According to r²SCAN+rVV10, FE HfO<sub>2</sub>(111) (Pca2_1) between (111)-oriented vanadium plates with no voltage across them (6 cation planes thick, bcc V strained to fit the film, abrupt single-domain model, polarization counted from cubic fluorite) (remark: not checked against measurements) has a mean out-of-plane polar cation-anion offset in the bulk of 0.17 Å.
At the r²SCAN level, an interstitial H atom complexed with an interstitial H atom in alpha-calcium fluoride (charge 0, D3d symmetry, atom: the other of the defect's two H, with 1 H and 3 Ca as neighbours) shows a single-atom (Einstein) wavenumber (stiffest axis, with all other atoms held) of 3243 cm-1, a single-atom (Einstein) wavenumber (middle axis, with all other atoms held) of 584 cm-1 and a single-atom (Einstein) wavenumber (softest axis, with all other atoms held) of 569 cm-1.
At the rev-vdW-DF2 level, the elementary step Ru(acac)3(ads) → Ru(CH<sub>3</sub>C(O)CHC(CH<sub>2</sub>)O)(acac)2(ads) + H(ads) on H-precovered Ru(10-15) (8.9 H/nm²) (1.69 nm² cell, acac: acetylacetonate) shows a C-H distance in the transition state (breaking bond) of 1.42 Å, a magnitude of the transition state's imaginary frequency (rigid slab) of 631 cm-1, a net Bader charge on the adsorbate in the transition state of -1.27 e and a zero-point correction to the forward barrier of -0.11 eV.
According to HSE06 on r²SCAN geometries, a Ga atom (neighbours O at 1.88, 1.93 and 1.94 Å; H at 1.54 Å; nearest metal Ga at 2.76 Å; 1.54 Å from the defect) at an O vacancy holding one H (charge 0; as H on metal; the missing O was bonded to 3 Ga; nearest metals Ga at 1.6 Å, Ga at 1.8 Å, Ga at 2.3 Å, Ga at 3.3 Å and Ga at 3.7 Å) in amorphous Ga2O3 (remark: a learned potential made the glass; this form is never the stable one in HSE06) has a net s spin on the atom (in its PAW sphere) of -0.004 electrons, a net p spin on the atom (in its PAW sphere) of 0.024 electrons and a net d spin on the atom (in its PAW sphere) of 0.011 electrons.
At the r²SCAN+rVV10 level, a shorted capacitor of wurtzite Ga0.67Sc0.33N (0001) between N-ended HfN(111) electrodes (8 cation planes thick, ordered alloy with zigzag chains of the rarer cation, rock-salt HfN strained to fit the film, abrupt single-domain model, at the interface that the polarization points away from) (remark: not checked against measurements; an electrode reconstructed) shows an areal density of contacts from the film's N to the electrode's Hf of 7.0 per nm², a shortest length of contacts from the film's N to the electrode's Hf of 2.05 Å, a mean length of contacts from the film's N to the electrode's Hf of 2.05 Å, an areal density of contacts from the film's Ga to the electrode's Hf of 14.1 per nm², a shortest length of contacts from the film's Ga to the electrode's Hf of 3.34 Å and a mean length of contacts from the film's Ga to the electrode's Hf of 3.36 Å.
At the TASK level, an N vacancy decorated with 2 H atoms in the interfacial region of Al<sub>2</sub>O<sub>3</sub> on Al<sub>0.25</sub>Ga<sub>0.75</sub>N(0001) (1.5 Å into the Al0.25Ga0.75N from interface 1, the Ga face, (0001), of Al0.25Ga0.75N against Al2O3) (remark: one site in one model; shallow levels aren't counted; the passivant doesn't stay bonded at the defect; the defect moves or rebonds away from this site; its depth differs with its charge) shows a stable charge with the Fermi level at the VBM of Al0.25Ga0.75N of 5 e and a stable charge with the Fermi level at the CBM of Al0.25Ga0.75N of -1 e.
According to HSE, an As dopant on a N site complexed with a Fe dopant on a Ga site in hexagonal gallium nitride (charge 0, spin 5/2, about C3v symmetry, nucleus: Ga with 4 N at 1.94 to 1.97 Å, 4.71 Å from the atom with the most spin) has a quadrupole coupling eQVzz/h of ⁶⁹Ga of 5.96 MHz, a field-gradient asymmetry η of 0.00, a net spin on the atom (in its Voronoi cell) of 0.004 electrons, a net s spin on the atom (in its PAW sphere) of 0.001 electrons and a net p spin on the atom (in its PAW sphere) of 0.003 electrons.
According to r²SCAN ΔSCF, a Ga atom (with a share of the trapped electrons; neighbours O at 1.91, 1.93 and 1.98 Å; nearest metal Zn at 2.46 Å; 1.99 Å from the defect) at an O vacancy holding one H (charge -1; as H on metal; the missing O was bonded to 1 In, 2 Ga and 1 Zn; nearest metals Zn at 1.6 Å, Ga at 2.0 Å, Ga at 2.1 Å, In at 2.5 Å and Ga at 2.9 Å) in amorphous In-Ga-Zn oxide (In:Ga:Zn = 2:3:1) (remark: not checked against measurements; a learned potential made the glass; it may ionize in a larger cell; metals trap two of the electrons, and in HSE06 such forms are almost never as stable as charge +1; without the cell's charged background, about 0.2 eV higher per unit of positive charge) has a core-level Ga 2p binding-energy shift (relative to its element's mean in the defect-free film) of -0.82 eV.
According to r²SCAN, Hf-doped cubic SrTiO<sub>3</sub> (Pm-3m) with 3.7% of the Ti sites substituted (6.2×10²⁰ cm⁻³) (periodic array of neutral dopants, at the undoped r2SCAN lattice, no spin-orbit coupling) (remark: not checked against measurements; forms that distort the whole host were lower) has a shift on doping of the lowest level into which the conduction band edge splits of 0.020 eV, a spectral weight of the lowest level into which the conduction band edge splits of 89 %, a shift on doping of the second-lowest level into which the conduction band edge splits of 0.233 eV and a spectral weight of the second-lowest level into which the conduction band edge splits of 10 %.
At the r²SCAN+rVV10 level, the reaction HfCl3* + F* + SiCl4(g) → HfCl4* + SiFCl3(g) at a top Hf atom (originally bonded to 6 F) on HfF<sub>4</sub> (-111) surface (1.78 nm² cell) (remark: not checked against measurements; a state may be metastable) shows a reaction energy of the ligand's uptake of 0.32 eV.
At the harmonic transition-state theory on optB88-vdW//rev-vdW-DF2 level, Si<sub>2</sub>H<sub>6</sub>* dissociation to SiH<sub>3</sub>SiH<sub>2</sub>* and H* on CH<sub>3</sub>-precovered (10.3 nm⁻²), Si-terminated C54-TiSi<sub>2</sub>(111) (1.36 nm² cell) (remark: the same calculation in rev-vdW-DF2 missed its lab check on clean surfaces' barriers; the surface itself rearranges; the layer rearranges into a lower form than its reference; an adsorbed state may be short-lived; the layer has a lower arrangement that the search missed; counts from the reactant's rearranged layer; may include a further rebuilding of the surface; the barrier may be too low, as DFT didn't follow the whole path) shows a log10 of the forward rate constant in s⁻¹ (200 °C) of -11.7, a log10 of the forward rate constant in s⁻¹ (300 °C) of -7.6 and a log10 of the forward rate constant in s⁻¹ (400 °C) of -4.7.
According to rev-vdW-DF2, SiH<sub>4</sub>* dissociation into SiH<sub>3</sub>* and H* on Si-terminated NbSi<sub>2</sub>(10-12) with 16.3 preadsorbed F atoms per nm² (1.53 nm² cell) (remark: this method missed its lab check on clean surfaces' barriers; the layer has a lower arrangement that the search missed; the surface itself rearranges; the layer rearranges into a higher form than its reference, and a lower one may exist; may include a further rebuilding of the surface; it binds differently on the clean surface) has an energy of the transition state less that on the clean surface, both relative to the gas of 2.19 eV.
At the HSE level, an O vacancy with added 2 Cl near the interface of SiO2 on Si(001) (model 2) (0.8 Å into the Si from interface 1) (remark: one site in one model) shows a net spin moment (charge state +1) of 1 μB and a largest Hirshfeld spin of one atom, on Si (charge state +1) of 0.52 μB.
At the HSE06 ΔSCF on r²SCAN+rVV10 geometries level, a surface Hf atom (bonded to 5 O, and to C of the adsorbate; 1.8 Å below the adsorbate-free surface's top heavy atom) beside intact adsorbed CF2 on hydroxylated m-HfO<sub>2</sub>(-111) with terminal and bridging OH coverages of 2.3 and 2.3 nm⁻² (coverage 0.76 per nm²) (remark: its lab check passed, but had no case like this; at best metastable, as a reacted form is lower; a bond of the surface opens; less sure for a transition metal in a compound) shows a core-level Hf 4f7/2 binding-energy shift (relative to the substrate's own line) of -0.04 eV.
According to r²SCAN+rVV10, monoclinic Hf<sub>0.25</sub>Zr<sub>0.75</sub>O<sub>2</sub>, space group P21/c, doped with lanthanum (6.25% of cation sites) and containing 1.56% compensating oxygen vacancies (stress-free, one quasi-random Zr23Hf7La2O63 cell) has a mean Born effective charge of La of 4.33 e, a mean Born effective charge of Zr of 5.25 e, a mean Born effective charge of Hf of 5.21 e and a mean Born effective charge of O of -2.63 e.
At the r²SCAN level, a Bi dopant on a Mg site in MgZn<sub>3</sub>Se<sub>4</sub> (P-43m) (an ordered alloy) shows a distance from the Bi atom to its nearest neighbour, Se (charge 0) of 2.78 Å and a displacement of the Bi atom from the lattice site (charge 0) of 0.66 Å.
According to LAK ΔSCF on r²SCAN geometries, the metal atom (of those within 4 Å) whose 1s level changes most at an O vacancy (charge +2) in non-crystalline In-Ga oxide of metal composition In:Ga = 1:1 (remark: not checked against measurements; a learned potential made the glass; without the cell's charged background, about 0.2 eV higher per unit of positive charge; some sites aren't minima in HSE06; some sites include a lasting rearrangement of the glass) has a core-level In 3d binding-energy shift (relative to its element's mean in the defect-free film, mean over 27 sites where that is In) of 0.29 eV, a core-level In 3d binding-energy shift (relative to its element's mean in the defect-free film, lowest of 27 sites where that is In) of -0.66 eV, a core-level In 3d binding-energy shift (relative to its element's mean in the defect-free film, highest of 27 sites where that is In) of 0.88 eV, a core-level In 3d binding-energy shift (relative to its element's mean in the defect-free film, mean over the 4 sites where it's bonded to 4 O) of 0.57 eV, a core-level In 3d binding-energy shift (relative to its element's mean in the defect-free film, mean over the 16 sites where it's bonded to 5 O) of 0.37 eV and a core-level In 3d binding-energy shift (relative to its element's mean in the defect-free film, mean over the 7 sites where it's bonded to 6 O) of -0.05 eV.
According to r²SCAN with half a core hole, an O atom (neighbours Ga at 1.86 Å (which has 4 O), Ga at 1.92 Å (4 O), Ga at 1.95 Å (3 O); 2.98 Å from the defect) at an O vacancy (charge 0; the missing O was bonded to 2 Ga and 1 Zn; nearest metals Ga at 1.6 Å, Ga at 1.7 Å, Zn at 1.8 Å, Ga at 3.7 Å and Zn at 3.9 Å) in a-InGaZnO (In:Ga:Zn = 1:3:2) (remark: such values missed their lab check; a learned potential made the glass) has a shift of the onset of the O K-edge absorption (relative to the same atom without the defect) of -0.80 eV and a shift of the centroid of the O K-edge absorption (relative to the same atom without the defect) of -0.08 eV.
At the GGA-PBEsol level, perovskite SrZrO3 with 1 Zn for Sr in 8 formula units (stress-free, space group Pm, pseudocubic axes a ≤ b ≤ c) (remark: not checked against measurements) shows a lattice constant a of 4.067 Å, a lattice constant b of 4.076 Å, a lattice constant c of 4.084 Å, a volume per formula unit of 67.68 Å³, a mean bond angle at the anions that join octahedra of 152.6 degrees and a largest deviation of a cell angle from 90° of 1.2 degrees.
At the harmonic transition-state theory on rev-vdW-DF2 level, the reaction Al(N(CH3)2)(hfac)* → Al(hfac)* + N(CH3)2* on Al/Cu-terminated η2-CuAl(001) (axes b < c < a) (hfac: hexafluoroacetylacetonate) (remark: this method missed its lab check on barriers; the saddle has no imaginary mode on a rigid slab) shows a log10 of the forward rate constant in s⁻¹ (200 °C) of 1.9, a log10 of the forward rate constant in s⁻¹ (300 °C) of 3.9, a log10 of the forward rate constant in s⁻¹ (400 °C) of 5.4 and a log10 of the backward rate constant in s⁻¹ (300 °C, per site at unit coverages) of 8.7.
According to ωB97X-D3(BJ), an intermediate of the gas-phase ligand exchange Sc(Me-amd)Cp2 + AlH3 → ScH(Me-amd)Cp + AlH2Cp (singlet, with both the old and the new bonds; Me-amd: N,N'-dimethylacetamidinate) has an entropy at 298 K and 1 bar relative to the separated reactants of -156.9 J/(mol K), a Sc-Al distance (additional bond between the two reactants) of 3.23 Å, a Sc-Al Mayer bond order (additional bond between the two reactants) of 0.22 and a total Hirshfeld charge on the first reactant's atoms of 0.20 e.
At the DFT-LDA level, polar orthorhombic (Pca21) Hf<sub>0.5</sub>Zr<sub>0.5</sub>O<sub>2</sub> with Sn on 6.25% of the cation sites (clamped to the polar phase's (001) plane at -2% biaxial strain, in its own lowest orientation, one quasi-random Hf15Zr15Sn2O64 cell) (remark: not checked against measurements) shows a shortest edge of the pseudocubic cell of 4.896 Å, a middle edge of the pseudocubic cell of 5.097 Å and a longest edge of the pseudocubic cell of 5.219 Å.
At the r²SCAN-D4//rev-vdW-DF2 level, the sublimation 1/2 Fe2(C4H14NSi2)4(s) → FeC8H28N2Si4(g) (C4H14NSi2 has SMILES C[SiH](C)[N-][SiH](C)C) (molecular crystal, space group P-1, 1 formula unit per primitive cell) (remark: the same calculation in rev-vdW-DF2 missed its lab check on differences between like compounds; the crystal's bond lengths may be wrong, to judge by measurements) shows a sublimation enthalpy at 298 K of 167.9 kJ/mol.
According to HSE, a P dopant on a Si site complexed with a Ti dopant on a Si site in beta-silicon nitride (charge -2, spin 1/2, about C1 symmetry, nucleus: Si with 4 N at 1.69 to 1.76 Å, 3.02 Å from the atom with the most spin) has a net spin on the atom (in its Voronoi cell) of 0.018 electrons, a net s spin on the atom (in its PAW sphere) of 0.002 electrons, a net p spin on the atom (in its PAW sphere) of 0.002 electrons and a net d spin on the atom (in its PAW sphere) of 0.004 electrons.
According to one-shot HSE06 on r²SCAN+rVV10 orbitals and geometries, a free-standing (111) film of 6 cation layers cut from monoclinic (P21/c) HfO2 (bare, doped with 2 Y for Hf and 1 O vacancy per 49 Å² cell, dopants in the outermost cation layer) (remark: not checked against measurements) has a solution energy (taking up bixbyite Y2O3 and giving off monoclinic HfO2) of -0.276 eV per Y.
At the r²SCAN+rVV10 level, the etch step *InF + HF(g) → *InF-F + H (on 1 O) (HF splitting its H-F bond) on fluorinated bixbyite In2O3(111), with 3.4 bridging F per nm² (at a site with one In that starts bonded to O at 2.15, O at 2.16, O at 2.20, O at 2.25, O at 2.27 and F at 2.28 Å, 1.78 nm² cell) (remark: not checked against measurements; no saddle was found; the barrier from the intact adsorbed state is unknown) shows an activation barrier (from the start of the path) of 0.00 eV.
At the one-shot HSE06 on r²SCAN+rVV10 orbitals and geometries level, a freestanding (0001)-oriented α-Al<sub>2</sub>O<sub>3</sub> (corundum structure, R-3c) film 7 cation layers thick (indexed on a 4.8 × 4.8 × 13.0 Å cell, 2×2 cell, bare, doped with 2 Mg for Al and 1 O vacancy per 78 Å² cell, dopants in the middle layers) (remark: not checked against measurements; the k-mesh can miss a band edge) shows an ionisation energy (mean of both faces) of 7.50 eV, an electron affinity (mean of both faces) of 2.20 eV and a calculated band gap (counting any surface states) of 5.3 eV.
At the HSE06 on r²SCAN geometries level, N on Se's site at the Zn core of the 30° Shockley partial in ZnSe (F-43m) (Burgers vector 1/6⟨112⟩, line along ⟨110⟩, glide plane (111), core structure: glide set, unreconstructed, one defect per 16.0 Å of line) (remark: not checked against measurements) shows a most stable charge state (at the core, Fermi level at mid-gap) of -1 e and a most stable charge state (in the bulk, Fermi level at mid-gap) of -1 e.
According to LAK on r²SCAN geometries, an O atom (bonded to 1 In and 2 Ga at 1.83 to 2.03 Å) in non-crystalline In-Ga oxide of metal composition In:Ga = 1:2 (defect-free, quenched sample 4) (remark: such values missed their lab check; a learned potential made the glass) has a quadrupole coupling C_Q of ¹⁷O of 4.92 MHz.
At the r²SCAN level, Ar migration by the interstitial mechanism in Ti (P63/mmc) (remark: not checked against measurements) shows a migration barrier for diffusion in three dimensions (without zero-point energy) of 1.04 eV and a migration barrier for diffusion in three dimensions (with zero-point energy) of 1.02 eV.
According to DD-PBE0 on r²SCAN geometries, a single interstitial Co atom in a-La<sub>2</sub>Hf<sub>2</sub>O<sub>7</sub> (charge +2, Fermi level at mid-gap, mean over cells' lowest sites) (remark: not checked against measurements; a learned potential made the glass; the glass settled further in some cells) has a solution energy (against a free Co atom) of -3.75 eV.
According to HSE, an I dopant on a S site in orthorhombic antimony trisulfide (on the 4c site with 3 Sb neighbours at a mean 2.63 Å) (remark: this method missed its lab check) has a transition level above valence band (+1/-1) of 1.40 eV and a transition level below conduction band (+1/-1) of 0.44 eV.